DFT results

With r²SCAN+rVV10, we obtain for C₁₂H₈Br₂S (space group Pc) an electron effective mass mn* (density of states) of 7.8 m₀, a conduction band effective density of states Nc at 300 K of 5.4e+20 cm^-3, an E_CB2 − E_CB1 of 0.00 eV, an effective hole mass of 5.1 m₀, a mh* (DOS) of 5.4 m₀ and an effective density of states in the valence band at 300 K of 3.2e+20 cm^-3.

Calculations on Cu₁₂Pd₃Rh (space group P4/mmm) with DFT-r2SCAN yield a V/N of 12.3 Å^3/atom.